Formula, Case, Theory, Remark, Initial-state contribution to the O 1s binding energy shift from the average over O atoms in the defect-free film [eV], Initial-state O 1s core-level shift (CLS) from the same atom's binding energy in the pristine structure [eV]
low-density a-InGaZnO4 (ρ = 4.75 g/cm³), "O atom (bonded to 1 In, 1 Ga and 2 Zn; 2.91 Å from the defect) at interstitial H (charge +1; as a hydroxyl; nearest metals In at 2.6 Å, In at 2.6 Å, Zn at 2.8 Å, In at 2.8 Å and Zn at 3.0 Å)", r2SCAN, "not checked against measurements; a learned potential made the glass; without the cell's charged background, about 0.2 eV higher per unit of positive charge; with the core hole its sign may differ", 0.41, 0.20